compound & system & method & remark & result \\
\hline
bare (110) face of GaAs & surface Ga atom (bonded to 3 As, and to N of the adsorbate; 0.3 Å below the adsorbate-free surface's top heavy atom; one of 2 alike) beside intact adsorbed Ti(NMe2)4, adsorbed at an areal density of 0.74/nm² & HSE06 ΔSCF on r2SCAN+rVV10 geometries & its lab check passed, but had no case like this & Ga 2p3/2 chemical shift referenced to the substrate's own Ga 2p3/2 line -0.06 eV \\
bare (10$\bar{1}$0) face of GaN & surface Ga atom (bonded to 3 N, and to N of the adsorbate; level with the adsorbate-free surface's top heavy atom; Ga-N 1.92 to 1.96 Å, Ga-adsorbate N 1.96 Å) beside intact adsorbed Sn(NMe2)4, adsorbed at an areal density of 1.01/nm² & r2SCAN ΔSCF on r2SCAN+rVV10 geometries & its lab check passed, but had no case like this & Ga 2p3/2 chemical shift referenced to the substrate's own Ga 2p3/2 line 0.42 eV; initial-state component of the Ga 2p3/2 binding energy shift with respect to the substrate line 0.35 eV; Ga 2p3/2 final-state shift vs. the substrate line 0.07 eV \\
hydroxylated m-ZrO$_{2}$($\bar{1}$11) with 2.3 terminal OH, 2.3 bridging OH and 2.3 H$_{2}$O per nm² & Ga atom (in C2H6Ga; bonded to 2 C, and to 2 O of the surface) of the adsorbed product of the step O-H* + GaMe3 → O-GaMe2* + CH4, adsorbed at an areal density of 0.75/nm² & r2SCAN ΔSCF on r2SCAN+rVV10 geometries & not checked against measurements; the product may have lower forms & Ga 2p3/2 XPS chemical shift vs. Ga bonded to 3 C in gas-phase TMGa -1.46 eV; initial-state contribution to the Ga 2p3/2 core-level binding-energy shift relative to Ga bonded to 3 C in gaseous GaMe3 -0.53 eV; final-state part of the Ga 2p3/2 CLS vs. Ga bonded to 3 C in gas-phase trimethylgallium -0.93 eV \\
bare β-Ga2O3(010) & surface Ga atom (bonded to 3 O, and to O of the adsorbate; 0.1 Å below the adsorbate-free surface's top heavy atom; Ga-O 1.81 to 1.87 Å, Ga-adsorbate O 1.89 Å) beside reacted HCOOH (split into CHO2 (on Ga) and H (on O)), coverage 0.73 per nm² & HSE06 ΔSCF on r2SCAN+rVV10 geometries & its lab check passed, but had no case like this; the surface is metastable, as it has a lower form; other products may be lower & Ga 2p3/2 chemical shift referenced to the substrate's own Ga 2p3/2 line 0.84 eV \\
hydroxylated α-cristobalite SiO$_{2}$(101) (single silanols, 4.9 OH/nm²) & Ga atom (bonded to O and 2 C, and to O of the surface) of intact adsorbed GaMe2(OiPr), adsorbed at an areal density of 0.61/nm² & HSE06 ΔSCF on r2SCAN+rVV10 geometries & not checked against measurements & core-level Ga 2p3/2 binding-energy shift (relative to Ga bonded to O and 2 C in gaseous GaMe2(OiPr)) -0.27 eV \\